compound  symmetry  theory  remark  result
Ga2AlPAs2  Cm  MS-PBEl  -  hole effective mass (harmonic mean over directions) 0.206 m_0
SrCaNCl  P63mc  r²SCAN+D4  doubtful  hole effective mass (harmonic mean over directions) 3.195 m_0
CsTl2NbSe4  I-42m  GGA-PBEsol  -  hole effective mass (harmonic mean over directions) 0.534 m_0; shear modulus (VRH average) 5.97 GPa; VRH Young's modulus 16.21 GPa; stiffness matrix element C11 52.85 GPa; stiffness matrix element C12 9.24 GPa
Cs4H4TeSSe2  Cm  HSE06 hybrid DFT  doubtful: it relaxed to a cell whose proportions differ from the given one's by over 8%  hole effective mass (harmonic mean over directions) 1.102 m_0; shear modulus (VRH average) 3.53 GPa; VRH Young's modulus 9.31 GPa; highest Γ-point phonon frequency of the simulation cell 2674 cm⁻¹; mixing energy relative to Cs2H2SSe and Cs2H2TeSe in the P1 structure 0.883 meV/atom; Poisson's ratio νH in the Hill approximation 0.319
LaInS3 (lanthanum indium sulfide)  Pnma  GGA-PBEsol  -  hole effective mass (harmonic mean over directions) 0.534 m_0; shear modulus (VRH average) 25.74 GPa; VRH Young's modulus 68.82 GPa; highest Γ-point phonon frequency of the simulation cell 317.3 cm⁻¹; Poisson's ratio νH in the Hill approximation 0.337; polycrystalline longitudinal elastic wave velocity vl 4.530 km s⁻¹
La2LuScO6 (lanthanum lutetium scandium oxide)  P-6m2  r2SCAN meta-GGA  -  hole effective mass (harmonic mean over directions) 1.684 m_0
Bi4S4I3Cl  P3m1  SOGGA  doubtful  hole effective mass (harmonic mean over directions) 0.660 m_0
TiSiC2  P-4m2  GGA-PBEsol  -  hole effective mass (harmonic mean over directions) 1.193 m_0; shear modulus (VRH average) 56.97 GPa; VRH Young's modulus 155.4 GPa; stiffness matrix element C11 359.2 GPa; stiffness matrix element C12 68.02 GPa
Pb3MgS2Se2  R3m  DFT-LDA  doubtful: the gap is so narrow that the bands may be inverted  hole effective mass (harmonic mean over directions) 0.142 m_0
SnSiO4  Pnc2  r2SCAN meta-GGA  doubtful  hole effective mass (harmonic mean over directions) 1.953 m_0
SrCrO4 (strontium chromium oxide)  I41/amd  mBEEF  doubtful  hole effective mass (harmonic mean over directions) 5.336 m_0
K2HgBr2Cl2  C2/m  r²SCAN+D3(BJ)-ATM  doubtful  hole effective mass (harmonic mean over directions) 1.448 m_0